Q: What does r2SCAN+rVV10 + spin-orbit coupling give for Cl on an outer site of N in free-standing monolayer MoSi2N4 (remark: such values missed their lab check)?
A: The (−/0) charge transition level above the VBM is 1.43 eV, the (−/0) charge transition level below the CBM is 0.47 eV and the (0/-1) charge transition level relative to the vacuum level is -4.04 eV.

Task: estimate the B3LYP-D4/C-PCM with no outer waters result for [Ni(C10H12N2O8)(H2O)]²⁻(aq) (octahedral, triplet, ligand bound by 2 amine N and 3 carboxyl O; ligand, in any protonation state: ethylenediaminetetraacetate) (remark: a species may have a lower form).
Answer: highest harmonic vibrational frequency 3806 1/cm

Task: estimate the CCSD(T)//ωB97X-D3(BJ) result for dissociative electron ionisation of an isolated Mo(O)H molecule giving neutral MoH, O⁺ and 2 outgoing electrons (remark: not checked against measurements; some of this molecule's thresholds have a large triples correction).
Answer: 0 K thermochemical threshold energy 19.48 eV

Task: estimate the rev-vdW-DF2 + harmonic transition-state theory result for outward diffusion of C at the Co/Si-terminated CoSi2(110) surface (1.2 C atoms/nm², from its most stable site up to 2.15 Å deep to that on the surface) (remark: not checked against measurements; a lower route may have been missed).
Answer: common logarithm of the first-order rate constant (s⁻¹) at 200 °C 10.4, common logarithm of the first-order rate constant (s⁻¹) at 300 °C 10.8 and common logarithm of the first-order rate constant (s⁻¹) at 400 °C 11.2

Q: What does transition-state theory on ωB97M-V//r2SCAN+rVV10 with a CCSD(T) cluster correction give for the reaction SiHCl(g) + H* → SiH2Cl* (insertion in a surface bond) at a surface Ge atom next to Si on Si(001)-(2×1)-H surface (surface supercell of 2.36 nm²) (remark: not checked against measurements; a lower path may exist)?
A: The log10(rate/s⁻¹) per free site from the gas at 1 Torr, 400 °C is 3.7, the log10(rate/s⁻¹) per free site from the gas at 1 Torr, 600 °C is 3.3, the log10(rate/s⁻¹) per free site from the gas at 1 Torr, 800 °C is 3.1, the log10(rate/s⁻¹) per free site from the gas at 1 Torr, 1000 °C is 3.0, the log10[k(400 °C)/s⁻¹], starting from the adsorbed state is 9.9 and the log10[k(600 °C)/s⁻¹], starting from the adsorbed state is 10.6.

Q: What does r2SCAN-D4//ωB97X-D3(BJ) give for the gas-phase ion-pair formation e⁻ + BCl2(acac) → BCl(acac)⁺ + Cl⁻ + e⁻ (acac: acetylacetonato) (remark: not checked against measurements)?
A: The 0 K thermochemical threshold energy is 5.93 eV.

Q: What does HSE06-D3(BJ)//r2SCAN+rVV10 give for the reaction RuO4 → RuO4 (which only trades O with the surface, and is left with no bond to it) on amorphous SiO2 bearing 4.1 fluorine atoms per square nanometer (supercell area of 1.45 nm²) (remark: not checked against measurements; a product has no bond to the surface, and might desorb; one patch of a glass that a learned potential made; other bonds change too; the slab has a lower form)?
A: The reaction energy with the products still adsorbed, referenced to the separated reactants is -0.37 eV.

Task: estimate the r2SCAN result for an O atom (bonded to 1 Ga and 3 Zn; 2.99 Å from the defect) at an O vacancy holding one H (charge -1; as H on metal; the missing O was bonded to 1 Ga and 3 Zn; nearest metals Ga at 1.7 Å, Zn at 2.0 Å, Zn at 2.5 Å, Zn at 2.6 Å and Zn at 3.3 Å) in In-Ga-Zn oxide (amorphous, 1:1:4 metal atomic ratio) (remark: not checked against measurements; a learned potential made the glass; it may ionize in a larger cell; metals trap two of the electrons, and in HSE06 such forms are almost never as stable as charge +1; includes a lasting rearrangement of the glass; without the cell's charged background, about 0.2 eV higher per unit of positive charge; with the core hole its sign may differ).
Answer: O 1s BE shift (initial state only) vs. mean O BE of the defect-free film 0.17 eV and O 1s binding energy shift in the initial-state approximation, relative to the same atom without the defect -0.03 eV

Task: estimate the HSE06 on r2SCAN geometries result for a Zn atom (neighbours O at 2.02, 2.15, 2.18, 2.19 and 2.29 Å; H at 1.76 Å; nearest metal Ga at 3.05 Å; 1.76 Å from the defect) at interstitial H (charge -1; as H on metal; nearest metals Zn at 1.8 Å, In at 1.8 Å, Ga at 2.5 Å, Ga at 3.1 Å and In at 3.2 Å) in In-Ga-Zn oxide (amorphous, 2:2:1 metal atomic ratio) (remark: such values missed their lab check; a learned potential made the glass; usually not the lowest form at this charge).
Answer: ⁶⁷Zn quadrupole coupling constant (C_Q) -12.0 MHz and asymmetry parameter η of the electric field gradient tensor 0.55

Task: estimate the r2SCAN+rVV10 result for (0001)-oriented wurtzite AlN between shorted (110)-oriented rhodium electrodes (tFE = 8 cation layers, Rh (fcc) strained to the FE, abrupt interfaces, single domain, P pointing toward higher layer numbers) (remark: not checked against measurements).
Answer: plane-resolved DOS at E = EF in cation plane no. 1 0.016 per eV per cation, plane-resolved DOS at E = EF in cation plane no. 2 0.0014 per eV per cation, plane-resolved DOS at E = EF in cation plane no. 3 0.00017 per eV per cation, plane-resolved DOS at E = EF in cation plane no. 4 2.6e-05 per eV per cation, plane-resolved DOS at E = EF in cation plane no. 5 6e-05 per eV per cation and plane-resolved DOS at E = EF in cation plane no. 6 0.00045 per eV per cation

Q: What does LAK + a wind-force scattering model give for the jump of one host Zr atom into a neighboring Zr vacancy in ZrSi2 (Cmcm) (3.69 Å jump with fractional vector -1, 0, 0) (remark: the same calculation in r2SCAN missed its lab check; its sign is often wrong in transition metals)?
A: The electromigration wind-force coefficient K, Z*_wind × ρ, with j parallel to the jump vector (negative = force in the direction of electron flow) is -185 uOhm cm.

Task: estimate the r2SCAN result for the oxygen vacancy next to a substitutional germanium impurity at the aluminum site in α-Al2O3 (charge -1, atom: Ge with 5 O at 2.10 to 2.51 Å, part of the defect) (remark: the vacancy's electrons may be shared out unevenly).
Answer: ground-state partial charge on germanium from Bader analysis 0.86 e

Q: What does r2SCAN ΔSCF on r2SCAN+rVV10 geometries give for an O atom (bonded to Mo, and to Hf of the surface) of intact adsorbed MoO2Cl2 on clean m-HfO2(001) (θ = 0.95 nm⁻²) (remark: its lab check passed, but had no case like this; the surface is metastable, as it has a lower form; partly dissociated, with a bond stretched by over 18%; at best metastable, as a reacted form is lower; a bond of the surface opens)?
A: The EB(O 1s) (adsorbate-free surface E_vac = 0, calibrated to one experimental line) is 536.39 eV, the O 1s core-level shift with respect to the substrate line is 0.34 eV, the O 1s XPS shift due to initial-state effects, measured from the substrate's own peak is 0.56 eV and the O 1s XPS shift due to final-state effects, measured from the substrate's own peak is -0.22 eV.

Task: estimate the RPBE on rescaled r2SCAN geometries result for a freestanding 0.47-nm-diameter nanowire oriented along the [010] direction of RhSi (Pnma, No. 62) (4 atoms/cell, cell formula Rh2Si2) (remark: not checked against measurements).
Answer: E − E_bulk per atom at 0 K 1.225 eV/atom and energy relative to bulk, normalised to the nominal surface area (T = 0 K) 1.67 J/m2

Task: estimate the ωB97X-D3(BJ) result for gaseous P(OH)2⁺ (singlet, cation of: dihydroxophosphorus).
Answer: charge on the P atom from Hirshfeld population analysis (HPA) 0.73 e, lowest Hirshfeld charge on a single hydroxo ligand 0.13 e and highest Hirshfeld charge on an OH ligand 0.15 e

Task: estimate the LC-ωPBE result for the •Ga≡N3 defect near the interface of Si3N4 on polar-face Al0.25Ga0.75N (0.6 Å into the Al0.25Ga0.75N from interface 1, the metal face, (0001), of Al0.25Ga0.75N against Si3N4, total charge 0, reaction: Ga• + H2O → Ga-OH + H) (remark: one path at one site in one model; the bonds that change differ from those named; a higher saddle may be missing; the products have a lower arrangement; not checked against measurements).
Answer: energy of the transition state relative to the final state 0.80 eV

Q: What does PBEsol give for one adsorbed Cu atom at a B-type step (triangular microfacet) of Cu(111) with an alternating Cu–Mg step edge (remark: the same calculation in r2SCAN+rVV10 missed its lab check on barriers; the adatom is metastable, as it's lower once it enters or rearranges the surface; the added element's arrangement is assumed)?
A: The upper-terrace diffusion barrier (hopping) is 0.080 eV, the Ea for hopping along the step foot is 0.452 eV, the descent saddle-point energy for the hop mechanism, relative to the upper-edge adsorption site is 0.694 eV, the Ehrlich-Schwoebel (ES) barrier, hopping mechanism, as descent saddle minus terrace saddle is 0.432 eV, the interlayer diffusion barrier by the exchange (push-out) mechanism, from the upper step edge is 0.167 eV and the additional step-edge barrier for exchange descent, taken as descent saddle energy minus terrace saddle energy is -0.095 eV.

Task: estimate the r2SCAN+rVV10 result for rock salt Al0.67Sc0.33N with Ga on 25% of the cation sites (stress-free, one quasi-random Al20Sc16Ga12N48 cell).
Answer: V/N_cation 19.22 Å3

Q: What does LAK on r2SCAN geometries give for an O atom (bonded to 1 In and 2 Ga; 3.35 Å from the defect) at interstitial H (charge -1; as a hydroxyl; nearest metals Ga at 2.6 Å, In at 2.7 Å, In at 2.8 Å, In at 2.9 Å and Zn at 2.9 Å) in In-Ga-Zn oxide (amorphous, 1:4:1 metal atomic ratio) (remark: such values missed their lab check; a learned potential made the glass; metals trap two of the electrons, and in HSE06 such forms are almost never as stable as charge +1; includes a lasting rearrangement of the glass)?
A: The ¹⁷O quadrupolar coupling constant C_Q is 4.39 MHz.

Q: What does r2SCAN+rVV10 give for P42/nmc-phase HfO2 whose cation sites are 3.12% Mn and whose O sites are 1.56% vacant, the vacancies compensating the dopant (σ = 0, single SQS configuration, Hf31MnO63) (remark: this method missed its lab check; the cell is held, and may deform if free; linear only in small fields; functionals disagree widely)?
A: The average low-frequency dielectric constant at constant strain is 82.0, the smallest principal static relative permittivity, strain-clamped is 18.8, the intermediate principal clamped static permittivity ε^S is 81.3 and the greatest principal value of the static relative permittivity tensor at zero strain change is 145.8.

Q: What does HSE06 give for a single H atom adsorbed on a suspended 2H-MoTe2 monolayer?
A: The stable defect charge q (EF = midgap) is 1 e, the maximum stable defect charge q_max is 1 e and the lowest stable charge state is -1 e.

Task: estimate the r2SCAN result for polar o-Hf0.5Zr0.5O2 with 12.5% of the cations replaced by Ti (σ = 0, Hf14Zr14Ti4O64 SQS (one configuration), monodomain, direction 1 = longest axis, direction 3 = +P defined from the fluorite structure) (remark: not checked against measurements).
Answer: piezoelectric modulus e31 -4.13 C m⁻², piezoelectric modulus e32 -2.67 C m⁻², piezoelectric modulus e15 -0.62 C m⁻² and piezoelectric modulus e24 0.63 C m⁻²

Task: estimate the rev-vdW-DF2 result for the dissociation of adsorbed CCCHCHCCHO into adsorbed CCCHCHCCO and H on Mo(111) (remark: not checked against measurements).
Answer: ΔE_rxn (species adsorbed separately) -0.57 eV

Q: What does r2SCAN+rVV10 give for dicobalt hexacarbonyl tert-butylacetylene adsorbed on fluorinated monoclinic ZrO2(-111), with 18.0 F per nm² (undissociated, 0.75 molecules/nm²) (remark: the surface is metastable, as it has a lower form)?
A: The d_min(O_ads-Zr_surf) is 2.56 Å, the largest change in Co-C bond length on adsorption is -0.036 Å and the largest change in C-O bond length on adsorption is 0.019 Å.